intermetallic Ni₂RhZn₆ (P3̄m1, trigonal)
functional: r²SCAN
interband ε2 (0.5 eV): 94
interband ε2 (0.75 eV): 42
interband ε2 (1 eV): 25
interband ε2 (1.25 eV): 24
interband ε2 (1.5 eV): 20
interband ε2 (2 eV): 18

intermetallic NiCu₆Zn₁₂ (R3̄, rhombohedral)
functional: r²SCAN
electrons per atom (filled shells, Ni 3d): 9.1
band centre from the Fermi level (filled shells, Ni 3d): -1.73 eV
electrons per atom (filled shells, Cu 3d): 9.8
band centre from the Fermi level (filled shells, Cu 3d): -3.39 eV
electrons per atom (filled shells, Zn 3d): 10
band centre from the Fermi level (filled shells, Zn 3d): -7.74 eV

SrZnPF (P4/nmm, tetragonal)
functional: r²SCAN
nearest neighbours (Sr–F): 2.46 Å
nearest neighbours (Zn–P): 2.48 Å

magnesium nickel oxide Mg₂Ni₃O₈ (C2/m, monoclinic)
functional: HSE06
theoretical band gap: 2.60 eV